CdZnSSe [P3m1, #156] / GGA-PBE / lattice constant a: 4.090 Å / cell parameter along the c axis: 6.827 Å
In2Al5P7 (indium aluminum phosphide) [Cm, #8] / GGA-PBE / lattice constant a: 6.893 Å / cell parameter along the b axis: 3.979 Å / cell parameter along the c axis: 22.91 Å
FeCo2NiB2 (iron cobalt nickel boride) [Cm, #8], aluminum dopant on an iron site, 1-in-6 replacement / GGA-PBEsol / lattice constant a: 6.924 Å / cell parameter along the b axis: 4.183 Å / cell parameter along the c axis: 4.946 Å / mean dopant–neighbour distance over the 15 closest atoms: 2.477 Å / ΔV/V (per-atom volumes): 0.443 %
Fe-Co compound Fe4Co [R-3m, #166] / GGA-PBEsol (remark: doubtful) / lattice constant a: 2.405 Å / cell parameter along the c axis: 29.48 Å / ρ_calc: 9.524 g/cm^3 / avg. NN distance rNN: 2.389 Å / shortest nearest-neighbor distance: 2.385 Å